{"compound": "Cr2SrK2O8", "space_group": "R-3m, rhombohedral", "method": "revTPSS", "remark": "doubtful: it includes the strain energy of another functional's geometry", "E_f [eV/atom]": -2.07}